DFT-r2SCAN predicts that AgNb$_3$S$_6$ in P6$_3$/mcm, No. 193 has an atomic volume of 19.9 Å³ per atom. DFT-HSE06 gives GaAlS$_3$ in Cc, No. 9 a theoretical E$_{gap}$ of 3.44 eV. DFT-r2SCAN gives BeB2O4 in R-3 a ρ$_{calc}$ of 3.16 g/cm³, a ΔE vs. competing phases of -14 meV per atom and a cohesive energy per atom of 6.60 eV per atom. DFT-r2SCAN gives Ir$_2$Ga$_2$Ge in Pbcn, No. 60 a bulk modulus of 183 GPa. DFT-r2SCAN gives SrGdScZrS$_6$ in Pmc2$_1$, No. 26 a highest magnetic moment on any atom of 6.97 Bohr magnetons, a μ_0M_s of 0.00 T and a lowest energy among non-FM spin configurations, referenced to FM of -2 meV per magnetic atom. DFT-HSE06 predicts that ordered Ge$_{0.125}$Si$_{0.875}$ in P$\bar{4}$3m, No. 215 (element: Li) has an average binding energy of interstitial Li of 0.13 eV, an average Li insertion potential vs. Li metal of 0.13 V, a volume expansion upon Li insertion of 26.7 % and a theoretical E$_g$ after Li filling of 0.00 eV. r2SCAN+rVV10 gives InTh$_5$Te$_4$ in P2/m, No. 10 a magnetic moment of 0.00 μB/atom. r2SCAN+rVV10 predicts that Ba32Ga12O in P1 has a magnetic moment of 0.05 μB/atom. r2SCAN0 predicts that PtSi15O32 in C2 has a ρ$_{calc}$ of 5.08 g/cm³ and a ΔE vs. competing phases of 205 meV per atom. DFT-r2SCAN gives Pt$_3$In in I4/mmm, No. 139 (spin-restricted) a theoretical E$_{gap}$ of 0.00 eV. Experiment gives Pt3In (Cu3Au type, Pm-3m) a band gap of 0 eV (a metal, no gap). G0W0 with the Bethe-Salpeter equation (from r2SCAN) gives oldhamite (calcium sulphide) (remark: estimated for the indirect exciton, with the direct one at 5.03 eV) a theoretical G0W0+BSE optical gap of 4.13 eV. In experiments on it, the band gap is 4.4 eV. r2SCAN+rVV10 gives LiBa$_4$BiTe$_3$ in Pmmn, No. 59 a magnetic moment of 0.00 μB/atom.